| Crystal | Symmetry | Case | Method | Remark | Result |
|---|---|---|---|---|---|
| AgInBi | F-43m | (110) surface, 4.8 Å film | r2SCAN+SOC | doubtful | E_vac − EF 4.12 eV |
| Pt3Al | I4/mcm | Ga substituting for Al, 1 in 8 | HSE06 | - | electronic density of states near the Fermi level (within about 0.4 eV) 0.395 states/eV per atom |
| Ti2Si3C5 | Imm2 | Ge on the C site (next to 4 Si), 1 in 25 | GGA-PBEsol | - | substitution energy E_sub 2.23 eV |
| MoSi2-type Al2Os(110) surface | - | 8.9 Å film | HSE12 | doubtful: it includes the strain energy of another functional's geometry | surface energy σ 2.49 J m⁻² |